Calculated properties

Compound, Space group, Functional, Remark, Bulk modulus B [GPa]
double perovskite barium manganese tungstate, Fm-3m, PET-OMat-S (machine-learned potential), not the ground state, 120